First-principles data

## Ir (space group Fm-3m), freestanding (111) thin film (t = 0.67 nm), 3 atomic planes, ordered array of 7.8 Cl adatoms per nm² on the upper surface, at 300 K, current flow in the [1-21] direction
PBEsol on rescaled r2SCAN geometries results
remark: not checked against measurements; the adsorbed atoms are so close that they probably repel and overlap
ballistic conductance per width: 14.3 G₀/nm
ballistic conductance per cross-sectional area: 1.67 ×10¹⁵ S/m²
ratio to the bulk's ballistic conductance per area: 0.823
ratio to the bulk's conductivity (at the same constant relaxation time): 0.613
ratio to the clean film's ballistic conductance (along the same crystal direction): 0.802